Computed values

H interstitial in amorphous In-Ga-Zn-O (In:Ga:Zn = 1:3:6), N = 154 atoms, sample 4 | r²SCAN + transition-state theory (remark: a learned potential made the glass; not checked against measurements) | H/D diffusivity ratio, D$_{H}$/D$_{D}$, at 100 °C 1.3 | H/D diffusivity ratio, D$_{H}$/D$_{D}$, at 200 °C 1.4 | H/D diffusivity ratio, D$_{H}$/D$_{D}$, at 300 °C 1.4 | H/D diffusivity ratio, D$_{H}$/D$_{D}$, at 400 °C 1.4
interstitial H in amorphous In-Ga oxide (In:Ga = 1:5), 180-atom sample no. 3 | r²SCAN + transition-state theory (remark: a learned potential made the glass; not checked against measurements) | H/D diffusivity ratio, D$_{H}$/D$_{D}$, at 100 °C 1.9 | H/D diffusivity ratio, D$_{H}$/D$_{D}$, at 200 °C 1.6 | H/D diffusivity ratio, D$_{H}$/D$_{D}$, at 300 °C 1.5 | H/D diffusivity ratio, D$_{H}$/D$_{D}$, at 400 °C 1.4
H interstitial in an amorphous In-Ga mixed oxide (In:Ga = 3:1 by moles of metal), N = 180 atoms, sample 6 | r²SCAN + transition-state theory (remark: a learned potential made the glass; not checked against measurements) | H/D diffusivity ratio, D$_{H}$/D$_{D}$, at 100 °C 1.6 | H/D diffusivity ratio, D$_{H}$/D$_{D}$, at 200 °C 1.5 | H/D diffusivity ratio, D$_{H}$/D$_{D}$, at 300 °C 1.4 | H/D diffusivity ratio, D$_{H}$/D$_{D}$, at 400 °C 1.4